{"compound": "Mg2Zn3Se5", "space_group": "R3m", "method": "rMGGAC", "electron effective mass [m₀]": 0.20}
{"compound": "Ba4AsBr5", "space_group": "#71", "method": "optB86b-vdW", "electron effective mass [m₀]": 0.47}
{"compound": "Ca2BN2Cl", "space_group": "R-3m", "method": "r2SCAN", "electron effective mass [m₀]": 0.45}
{"compound": "AlCd2AsN4", "space_group": "#31", "method": "LDA", "electron effective mass [m₀]": 0.19}
{"compound": "ordered Sr0.8Ba0.2S", "space_group": "#139", "method": "SOGGA11", "electron effective mass [m₀]": 0.46}
{"compound": "Ga2AlInS6", "space_group": "#8", "method": "LDA", "electron effective mass [m₀]": 0.18}
{"compound": "K2GeH6", "space_group": "Fm-3m", "method": "r2SCAN", "electron effective mass [m₀]": 0.41}
{"compound": "In2SnTeO8", "space_group": "Cmmm", "method": "rev-vdW-DF2", "electron effective mass [m₀]": 0.17}
{"compound": "Al2Mg2S2Se3", "space_group": "#164", "method": "rVV10", "electron effective mass [m₀]": 0.18}
{"compound": "YZn3InO6", "space_group": "R3m", "method": "PBEsol", "electron effective mass [m₀]": 0.19}
{"compound": "PtHf2S4Se2", "space_group": "#156", "method": "r²SCAN+D3(BJ)", "electron effective mass [m₀]": 0.54}
{"compound": "AgCsO2", "space_group": "#47", "method": "PBEsol", "electron effective mass [m₀]": 0.79}
{"compound": "Li2CdPbO4", "space_group": "I-42m", "method": "r2SCAN", "electron effective mass [m₀]": 0.24}
{"compound": "InLiS2", "space_group": "#166", "method": "PBEsol", "electron effective mass [m₀]": 0.46}
{"compound": "OsSb4", "space_group": "C2221", "method": "TASK", "electron effective mass [m₀]": 0.57}
{"compound": "GaKO2", "space_group": "#33", "method": "LDA", "electron effective mass [m₀]": 0.38}